Simulation summary

Task: estimate the r2SCAN+rVV10 result for the reaction MoCl5 → MoCl4* + Cl* at a full inhibitor layer of 1-octanethiol (bound by OctSH → C8H17S* + ½ H2; 5.9 per nm²), less one molecule per cell, on bare Mo(110) (1.54 nm² cell) (remark: not checked against measurements; the inhibitors move aside, over an unknown barrier; the reference layer relaxed to a lower form).
Answer: energy change of reaction from isolated reactants to adsorbed products -3.18 eV

Q: What does rev-vdW-DF2 give for the dissociation of adsorbed CH2CHCCH2O into adsorbed CHCHCCH2O and H on Ru(10-11) (remark: not checked against measurements)?
A: The ΔE of reaction with adsorbates at infinite separation is -0.25 eV.